DFT results

| Compound | System | Theory | Remark | Result |
|---|---|---|---|---|
| α-cristobalite SiO2(101) with 4.9 single silanols per nm² | reaction O-HfCl3* + H2O2 → O-HfCl2(OOH)* + HCl (co-reactant's ligand exchange; following O-H* + HfCl4 → O-HfCl3* + HCl; the grafted Hf is bonded to one O and one OH of the surface), 1.63 nm² cell | transition-state theory on rev-vdW-DF2//r2SCAN+rVV10 | r2SCAN+rVV10 missed its lab check on barriers; the products lie above the transition state | log10 of the rate of crossing the barrier in s⁻¹ (from the gas at 1 Torr, per free site, 100 °C) 2.1; log10 of the rate of crossing the barrier in s⁻¹ (from the gas at 1 Torr, per free site, 200 °C) 1.7; log10 of the rate of crossing the barrier in s⁻¹ (from the gas at 1 Torr, per free site, 300 °C) 1.4; log10 of the rate of crossing the barrier in s⁻¹ (from the gas at 1 Torr, per free site, 400 °C) 1.2; log10 of the rate constant of crossing the barrier in s⁻¹ (from the adsorbed state, 100 °C) 2.3; log10 of the rate constant of crossing the barrier in s⁻¹ (from the adsorbed state, 200 °C) 4.3 |
| amorphous InGaZnO4 of low density (5.24 g/cm³) | O atom (bonded to 3 In; 3.45 Å from the defect) at an O vacancy holding one H (charge -1; as H on metal; the missing O was bonded to 1 In and 2 Zn; nearest metals Zn at 1.9 Å, In at 2.4 Å, Zn at 2.8 Å, Ga at 3.2 Å and Ga at 3.4 Å) | r2SCAN | not checked against measurements; a learned potential made the glass; metals trap two of the electrons, and in HSE06 such forms are almost never as stable as charge +1; without the cell's charged background, about 0.2 eV higher per unit of positive charge; with the core hole its sign may differ | initial-state O 1s binding-energy shift (relative to its element's mean in the defect-free film) -0.30 eV; initial-state O 1s binding-energy shift (relative to the same atom without the defect) 0.19 eV |
| CH3NHC* → CH3NC* + H* on Ru(0001) | - | rev-vdW-DF2 | this method missed its lab check | activation barrier from the adsorbed reactant 1.15 eV |